| Crystal | Symmetry | Case | Method | Remark | ΔE_sub [eV] |
|---|---|---|---|---|---|
| hexagonal niobium diboride | - | Fe replacing Nb, sublattice concentration 1/8 | SevenNet-l3i5 (machine-learned potential) | - | 2.0 |
| wadsleyite-type zinc silicate | - | Co replacing Zn (site 2 of 3), sublattice concentration 1/8 | DFT-HSE06 | doubtful: it includes the strain energy of another functional's geometry | -0.3 |
| HfGeN2O | Cm | S replacing N (next to 2 Ge and 1 Hf), sublattice concentration 1/14 | DFT-PBEsol | doubtful | 0.8 |
| ScHf2Co4Si4 | C2/m | Nb replacing Hf, sublattice concentration 1/6 | DFT-PBEsol | - | 0.5 |
| BaPt2P3 | P2_1/c | Co replacing Pt (site 1 of 3), sublattice concentration 1/8 | DFT (LDA) | doubtful: it includes the strain energy of another functional's geometry | 1.3 |
| P2WO8 | P-1 | S replacing O (site 4 of 6), sublattice concentration 1/32 | r²SCAN+rVV10 | - | 4.1 |
| PtPd3Te8 | C2/m | Br replacing Te (site 2 of 3), sublattice concentration 1/24 | DFT-PBEsol | - | 0.1 |
| Y2PdGa | P2_1/m | Cu replacing Pd, sublattice concentration 1/8 | DFT-r2SCAN | - | 1.3 |
| Ti6Ir7Al16 | Fm-3m | Au replacing Ir (site 1 of 2), sublattice concentration 1/7 | DFT-PBEsol | - | 0.7 |
| RuIrCu2Al8 | P422 | Co replacing Cu (next to 8 Al and 2 Ru), sublattice concentration 1/8 | DFT-r2SCAN | - | -0.4 |
| Ga2S2Te | I4_1md | As replacing Te, sublattice concentration 1/6 | PBEsol+D3(BJ) | doubtful: it includes the strain energy of another functional's geometry | 1.4 |
| Ta5VSn2 | P-4m2 | Nb replacing vanadium, sublattice concentration 1/4 | PET-MAD-S 1.6 (machine-learned potential) | - | -0.3 |
| TeO2 (tellurium dioxide) | C2/c | Bi replacing Te, sublattice concentration 1/8 | DFT (LDA) | doubtful: it includes the strain energy of another functional's geometry | 0.6 |
| ScNi2B | P3_212 | Ag replacing Ni, sublattice concentration 1/18 | DFT (LDA) | doubtful: it includes the strain energy of another functional's geometry | 1.6 |
| paraelectric barium aluminate | - | As replacing O (5-fold site), sublattice concentration 1/24 | r²SCAN+D3(BJ)-ATM | - | 7.4 |
| KClF6 | R-3 | S replacing Cl, sublattice concentration 1/4 | DFT-HSE06 | doubtful: it includes the strain energy of another functional's geometry | -6.5 |
| pyrite-type tin dioxide | Pa-3 | Si replacing O, sublattice concentration 1/16 | r²SCAN+D3(BJ)-ATM | - | 6.2 |
| La2RuCo3 | P6_3/mmc | Ag replacing Ru, sublattice concentration 1/6 | DFT-r2SCAN | - | 0.7 |
| ZrTi2C3 | I4/mmm | N replacing C (next to 2 Ti and 4 Zr), sublattice concentration 1/15 | DFT-PBEsol | - | -2.5 |
| HfCoSi | Pnma | Cd replacing Hf, sublattice concentration 1/8 | DFT-PBEsol | - | 2.7 |
| NiHfP2 | P4/nmm | Co replacing Ni, sublattice concentration 1/8 | MS1 | doubtful: it includes the strain energy of another functional's geometry | 0.0 |
| Pt2In3 | P-3m1 | Hf replacing In (6-fold site), sublattice concentration 1/18 | DFT-PBEsol | - | -0.8 |
| TaWMo2Se8 | P-6m2 | Bi substituting for Mo, 1 in 6 | rev-vdW-DF2 | - | 4.2 |
| ordered Sn0.375Ge0.375Si0.25 | Pm | In replacing Sn (next to 1 Ge, 1 Si and 2 Sn), sublattice concentration 1/12 | vdW-DF2 | doubtful: it includes the strain energy of another functional's geometry | 0.1 |
| YCuS2 | P2_12_12_1 | P replacing S (site 1 of 2), sublattice concentration 1/16 | DFT-r2SCAN | - | 2.3 |
| Cu4In3Sn | Pmm2 | Ga replacing In (site 2 of 3), sublattice concentration 1/12 | AM05 | doubtful: it includes the strain energy of another functional's geometry | -0.1 |
| BaScAs | P4/nmm | Pb substituting for As, 1 in 8 | PET-OMat-S (machine-learned potential) | - | 1.8 |
| NbReS4 | P-1 | Bi substituting for Nb, 1 in 6 | SevenNet-0 (machine-learned potential) | doubtful: it includes the strain energy of another functional's geometry | 3.3 |
| Hf2ZrAl | P4/mmm | Pb replacing Al, sublattice concentration 1/8 | DFT-r2SCAN | - | 0.6 |
| CsMg2Zn2As3 | P-4m2 | Sr substituting for Cs, 1 in 4 | DFT-HSE06 | doubtful: it includes the strain energy of another functional's geometry | 0.6 |
| Zr4AuGe | P4/mcc | Bi substituting for Ge, 1 in 4 | DFT-r2SCAN | - | 1.5 |
| C15 LaRh2 | Fd-3m | Ni substituting for Rh, 1 in 16 | r²SCAN+rVV10 | - | 0.4 |